Simulation summary

[r²SCAN] Ag8Ca3Zn (R3m, rhombohedral): interband ε2 at 3 eV = 4.1, interband ε2 at 5 eV = 3.5
[r2SCAN+rVV10] Tl2Dy2NpS6 (C2/m): splitting between the top valence band and the next same-spin band = 0.01 eV